WC predicts that a (111) slab of purple plague (gold dialuminide) (3.5 Å slab) has a density of states within about 0.2 eV of the Fermi energy of 0.390 states/eV per atom.

rSCAN gives a sheet of MoTeSe a density of states within about 0.4 eV of the Fermi energy of 0.251 states/eV per atom.

When LaCrO3 (perovskite, Pnma) is measured, the ordered moment is 2.8 μB (for Cr). DFT-PBEsol gives lanthanum orthochromite [R-3c] a largest local spin magnetic moment μ<sub>spin</sub> of 2.529 μ_B.

DFT-PBE predicts that AlScCl<sub>6</sub> [R-3] has a calculated widest band gap in the vicinity of the Fermi level of 3.001 eV and a calculated gap between the highest occupied and lowest unoccupied levels of 3.001 eV.

LAK gives GeSi<sub>3</sub>C<sub>3</sub>Sn [P3m1] a density of states within about 0.4 eV of the Fermi energy of 0.117 states/eV per atom.

SevenNet-l3i5 (machine-learned potential) predicts that HfNb2Zr3C3N3 [P31m] has a mean atomic volume of 12.1 Å^3/atom.

DFT-PBEsol predicts that InGaSTe [Pmn21] has a mean atomic volume of 25.1 Å^3/atom.

DFT (r2SCAN) predicts that Cu substituting for Pt in pyrite-type PtSb2 [Pa-3] (1 in 8) has a ΔE<sub>sub</sub> of 2.19 eV.

DFT-PBEsol predicts that a (10-11) slab of GST-124 [R-3m] (3.7 Å slab) has a work function of 4.88 eV.

DFT-PBE gives a (110) slab of zinc blende indium monobismuthide (4.8 Å slab) a γ<sub>surf</sub> of 0.21 J/m2.

DFT (r2SCAN) predicts that RuIrO4 [Cmmm] has a unit-cell edge length a of 6.349 Å, a length of lattice vector b of 6.360 Å, a lattice constant c of 3.148 Å, a mass per unit volume of 9.335 g/cm3, an average nearest-neighbor distance of 1.953 Å and a minimum interatomic distance of 1.939 Å.

r2SCAN+D4 predicts that a 2D sheet of Bi<sub>2</sub>Sb<sub>2</sub>Se<sub>3</sub>Te<sub>3</sub> [Pm] (2 monolayers) (remark: doubtful) has an ionization potential (IP) of 5.58 eV.